Simulation summary

OFR2 run on tetragonal Ni₈CrV (P4/m, tetragonal) finished: theoretical energy band gap = 0.00 eV